We ran HSE06-D3(BJ)//r2SCAN+rVV10 on the etch step (*N)2(*NH)SiF + HF(g) + HF(g) → (*N)(*NH)SiF2 + *NH + HF(g) (HF breaking the Si-N back bond (to *N), with a second HF as the proton's relay) on (0001) surface of β-Si<sub>3</sub>N<sub>4</sub> terminated by OH (6.0 nm⁻²) and NH (6.0 nm⁻²) (in-plane cell area of 1.50 nm²) (remark: r2SCAN+rVV10 missed its lab check on barriers; the surface is metastable, as it has a lower form) and found that its activation barrier (from the adsorbed state) is 1.16 eV, its transition-state energy (relative to the separated reactants) is 0.32 eV and its reverse barrier (from the adsorbed products) is 0.47 eV.

When the etch step Cl2(g) → Cl (held as an anion, near the surface but with no covalent bond to it) + Cl (on a further Si and a further Si), with the surface's Si-Si parted (the first reaction of Cl2 near the Si-Si back bond of (*Si)SiCl3; once the site has reacted with 2 Cl2) on Cl-terminated Si(100)-(2×1), one Cl per dimer atom (cell area 1.18 nm²) is calculated with r2SCAN+rVV10 (remark: this method missed its lab check on barriers; a higher saddle may lie on the way; another bond may react more easily; includes the strain of a crowded layer), the activation barrier (from the adsorbed state) is 0.89 eV, the transition-state energy (relative to the separated reactants) is 0.69 eV, the reverse barrier is 0.33 eV and the overall barrier (largest rise from any state to a later one) is 0.89 eV.

When the reaction MoOCl4 → MoOCl4* (with its Mo=O added across a bond of the surface's Si, which opens) on low-cristobalite SiO<sub>2</sub>(101) carrying 4.9 Si-H moieties per nm² (supercell area of 1.63 nm²) is calculated with r2SCAN+rVV10 (remark: this method missed its lab check on barriers), the activation barrier (from the adsorbed state) is 1.51 eV and the transition-state energy (relative to the separated reactants) is 1.01 eV.

We ran rev-vdW-DF2//r2SCAN+rVV10 on the reaction SiCl3* + H* → SiCl2* + HCl(g) (elimination from an adsorbed fragment; the group's Cl leaves with the other site's H, and its Si atom bonds to that site) at the two atoms of one dimer (Ge-SiCl3 and Ge-H) on Si(001)-(2×1):H surface, apart from the reacting sites (surface supercell of 2.36 nm²) (remark: not checked against measurements) and found that its activation barrier is 2.54 eV and its reverse barrier (from the adsorbed products) is 0.79 eV.

When the reaction O-H* + HfCl4 → O-HfCl3* + HCl on a-HfO<sub>2</sub> slab with 6.7 surface OH per nm² (supercell area of 1.19 nm²) is calculated with r2SCAN+rVV10 (remark: this method missed its lab check on barriers; one patch of a glass that a learned potential made), the activation barrier (from the adsorbed state) is 1.20 eV and the transition-state energy (relative to the separated reactants) is -1.64 eV.

When the ligand transfer F* + HCl → Cl* + HF, which hands Cl to a top Al atom (originally bonded to 6 F) on α-AlF<sub>3</sub>(01-12) at the hexacoordinated surface site (cell area 1.92 nm²) is calculated with RPBE//r2SCAN+rVV10 (remark: r2SCAN+rVV10 missed its lab check on barriers; a higher saddle may lie on the way; a lower path may exist; the barrier may be largely the molecule's release from another site; the saddle may be that of another motion), the activation barrier (from the adsorbed state) is 0.98 eV, the transition-state energy (relative to the separated reactants) is 0.61 eV, the reverse barrier (from the adsorbed products) is 1.01 eV and the overall barrier (largest rise from any state to a later one, desorption included) is 0.98 eV.

When the reaction H2 → H* + H* on amorphous WO<sub>3</sub> with 4.1 OH/nm² (model of the native oxide on W) (supercell area of 1.46 nm²) is calculated with optB88-vdW//r2SCAN+rVV10 (remark: r2SCAN+rVV10 missed its lab check on barriers; one patch of a glass that a learned potential made), the activation barrier (from the adsorbed state) is 1.81 eV and the transition-state energy (relative to the separated reactants) is 1.70 eV.

When the reaction Mo(MeCp)(CO)2(NO) → Mo(MeCp)(CO)(NO)* + CO (Mo(MeCp)(CO)2(NO) = dicarbonyl(methylcyclopentadienyl)(nitrosyl)molybdenum) on AlN(0001) with 0.75 ML NH<sub>2</sub> + 0.25 ML NH<sub>3</sub> on the surface Al atoms (supercell area of 1.00 nm²) is calculated with r2SCAN+rVV10 (remark: this method missed its lab check on barriers; the polar slab has an unscreened field), the activation barrier (from the adsorbed state) is 1.71 eV and the transition-state energy (relative to the separated reactants) is 1.01 eV.